Calculated properties

the gas-phase dissociative ionization e⁻ + SiF3(OtBu) → SiF3 + OtBu⁺ (rearranged) + 2 e⁻ was studied in CCSD(T)//ωB97X-D3(BJ) (remark: not checked against measurements), where its 0 K thermochemical limit for the reaction equals 11.53 eV. the gas-phase dissociative electron attachment e⁻ + NbF4(NEtMe) → NbF3(NEtMe)⁻ + F was studied in r²SCAN-D4//ωB97X-D3(BJ) (remark: not checked against measurements), where its 0 K thermochemical limit for the reaction equals 4.86 eV. Within B2GP-PLYP-D3(BJ)//ωB97X-D3(BJ), the gas-phase dissociative ionization e⁻ + Ti(NHMe)(NMe2)3 → Ti(NHMe)(NMe2)2 + NMe2⁺ (rearranged) + 2 e⁻ (remark: not checked against measurements) is found to have a 0 K thermochemical limit for the reaction of 9.32 eV. Within r²SCAN-D4//ωB97X-D3(BJ), the gas-phase ion-pair formation e⁻ + MnCp(CO)2(PF3) → MnCp(CO)2⁺ + PF3⁻ + e⁻ (remark: not checked against measurements; the double hybrid and the other functionals disagree; a ground state's spin is unsure) is found to have a 0 K thermochemical limit for the reaction of 9.57 eV.